Calculated properties

HSE06-D3(BJ)//r2SCAN+rVV10 predicts that the reaction Zn(NMe2)* + Cl* + HNMe2(g) → Zn(NMe2)2* + HCl(g) at a top Zn atom (originally bonded to 4 Cl) on ZnCl2(100) (δ polymorph) (surface area of 1.82 nm² per cell) (remark: not checked against measurements) has a reaction energy of the ligand's uptake of 0.93 eV.
ωB97M-V//r2SCAN+rVV10 predicts that the reaction Ba(acac)* + F* + Hacac(g) → Ba(acac)2* + HF(g) at a top Ba atom (originally bonded to 7 F) on BaF2(111) surface (surface area of 1.48 nm² per cell) (remark: not checked against measurements) has a reaction energy of the ligand's uptake of 0.02 eV.
RPBE//r2SCAN+rVV10 predicts that the reaction Hf(CH3)* + F* + Al(CH3)3(g) → Hf(CH3)2* + AlF(CH3)2(g) at the added Hf atom (originally bonded to 6 F) on HfF4 (100) with one HfF4 unit added (surface area of 1.52 nm² per cell) (remark: not checked against measurements) has a reaction energy of the ligand's uptake of 0.95 eV.
RPBE//r2SCAN+rVV10 predicts that the reaction Ti(acac)2* + F* + Sn(acac)2(g) → Ti(acac)3* + SnF(acac)(g) at a top Ti atom (originally bonded to 4 O and 2 F) on fluorinated anatase TiO2(101), with 10.3 F per nm² (1.16 nm² cell) (remark: not checked against measurements; a state may be metastable; crowded by its periodic images) has a reaction energy of the ligand's uptake of 1.29 eV.
rev-vdW-DF2//r2SCAN+rVV10 predicts that the reaction Zr(acac)* + F* + Sn(acac)2(g) → Zr(acac)2* + SnF(acac)(g) at a top Zr atom (originally bonded to 6 F) on β-ZrF4(-111) slab (surface area of 1.80 nm² per cell) (remark: not checked against measurements) has a reaction energy of the ligand's uptake of -0.26 eV.
ωB97M-V//r2SCAN+rVV10 gives the reaction In(acac)* + F* + Sn(acac)2(g) → In(acac)2* + SnF(acac)(g) at a top In atom (originally bonded to 3 O and 3 F) on fluorine-terminated bixbyite-type In2O3(111) with a F surface density of 3.4 nm⁻² (surface area of 1.78 nm² per cell) (remark: not checked against measurements; a state may be metastable) a reaction energy of the ligand's uptake of -0.07 eV.
rev-vdW-DF2//r2SCAN+rVV10 gives the reaction ZnCl2* + NH3(g) → ZnCl2(NH3)* at a top Zn atom (originally bonded to 3 O) on bare wurtzite ZnO(10-10) (1.34 nm² cell) (remark: not checked against measurements; a state may be metastable) a reaction energy of the ligand's uptake of -1.16 eV.
r2SCAN+rVV10 gives the reaction Co* + PEt3(g) → Co(PEt3)* at a top Co atom (originally bonded to 5 Cl) on CoCl2(10-14) surface (surface area of 1.49 nm² per cell) (remark: not checked against measurements; another spin state is close in energy) a reaction energy of the ligand's uptake of -1.64 eV.
r2SCAN+rVV10 gives the reaction La(CH3)* + Cl* + CH4(g) → La(CH3)2* + HCl(g) at a top La atom (originally bonded to 8 Cl) on LaCl3(10-10) surface (surface area of 1.96 nm² per cell) (remark: not checked against measurements) a reaction energy of the ligand's uptake of 3.04 eV.
rev-vdW-DF2//r2SCAN+rVV10 predicts that the reaction Sc* + F* + HBr(g) → ScBr* + HF(g) at a top Sc atom (originally bonded to 5 F) on ScF3(100) at its fivefold site (1.62 nm² cell) (remark: not checked against measurements) has a reaction energy of the ligand's uptake of 0.08 eV.
ωB97M-V//r2SCAN+rVV10 gives the reaction Hf(acac)* + F* + Sn(acac)2(g) → Hf(acac)2* + SnF(acac)(g) at a top Hf atom (originally bonded to 6 F) on amorphous-phase HfF4 (surface area of 1.39 nm² per cell) (remark: not checked against measurements; a state may be metastable; one site of one small amorphous model) a reaction energy of the ligand's uptake of -0.64 eV.
ωB97M-V//r2SCAN+rVV10 predicts that the reaction Hf(CH3)3* + F* + Al(CH3)3(g) → Hf(CH3)4* + AlF(CH3)2(g) at a top Hf atom (originally bonded to 5 F and 1 O) on a-HfO2 surface, F surface density 6.7 nm⁻² (surface area of 1.19 nm² per cell) (remark: not checked against measurements; a state may be metastable; one patch of a glass that a learned potential made; the surface is metastable, as it has a lower form) has a reaction energy of the ligand's uptake of 1.15 eV.
HSE06-D3(BJ)//r2SCAN+rVV10 predicts that the reaction GaBr* + F* + SiBr4(g) → GaBr2* + SiFBr3(g) at a top Ga atom (originally bonded to 3 F and 2 O) on fluorinated β-Ga2O3(010), θ(F) = 11.6 nm⁻² (surface area of 1.37 nm² per cell) (remark: not checked against measurements; a state may be metastable; the surface is metastable, as it has a lower form) has a reaction energy of the ligand's uptake of -0.62 eV.
RPBE//r2SCAN+rVV10 gives the reaction AlCl3(py)* + pyridine(g) → AlCl3(py)2* (py = pyridine) at a top Al atom (originally bonded to 3 O) on clean α-Al2O3(0001) surface (surface area of 1.37 nm² per cell) (remark: not checked against measurements; a state may be metastable; crowded by its periodic images) a reaction energy of the ligand's uptake of 0.30 eV.
RPBE//r2SCAN+rVV10 predicts that the reaction Si* + F* + HCl(g) → SiCl* + HF(g) at a top Si atom (originally bonded to 3 O and 1 F) on α-cristobalite SiO2(101) with 4.9 F per nm² (1.63 nm² cell) (remark: not checked against measurements) has a reaction energy of the ligand's uptake of 0.52 eV.
RPBE//r2SCAN+rVV10 predicts that the reaction Al* + F* + Sn(acac)2(g) → Al(acac)* + SnF(acac)(g) at a top Al atom (originally bonded to 3 N and 3 F) on AlN(0001), with three F for every four top Al atoms (surface area of 1.33 nm² per cell) (remark: not checked against measurements; the polar slab has an unscreened field) has a reaction energy of the ligand's uptake of -1.64 eV.